First-principles data

Q: What does r2SCAN+SOC give for a (110)-oriented tetragonal Ba$_4$SrZn$_5$ surface [No. 123] (11.2 Å film) (remark: doubtful: it includes the strain energy of another functional's geometry)?
A: The surface formation energy is 0.5 J/m2.

Task: estimate the MACE-MPA-0 (machine-learned potential) result for a (100)-oriented tetragonal LaCuCoP$_2$ surface [No. 119] (7.9 Å film).
Answer: surface formation energy 1.1 J/m2

Task: estimate the SCAN+rVV10 result for a (010)-oriented orthorhombic KNaC$_2$ surface [No. 62] (8.2 Å film) (remark: doubtful: it includes the strain energy of another functional's geometry).
Answer: surface formation energy 0.5 J/m2

Q: What does r2SCAN meta-GGA give for a (110)-oriented monoclinic V$_9$Ir surface [No. 12] (7.9 Å film)?
A: The surface formation energy is 3.1 J/m2.

Task: estimate the vdW-DF2 result for a (010)-oriented orthorhombic TiSi surface [No. 63] (18.6 Å film).
Answer: surface formation energy 1.5 J/m2

Q: What does GGA-PBEsol give for the (010) surface of CsRbPdSe2 [Imm2] (11.4 Å film)?
A: The surface formation energy is 0.4 J/m2.

Q: What does DFT-LDA give for a (110)-oriented tetragonal NaTaN$_2$ surface [No. 122] (11.3 Å film) (remark: doubtful: it includes the strain energy of another functional's geometry)?
A: The surface formation energy is 2.1 J/m2.

Q: What does MACE-MPA-0 (machine-learned potential) give for the (010) surface of ScAgTe2O8 [Cmmm] (7.1 Å film)?
A: The surface formation energy is 0.1 J/m2.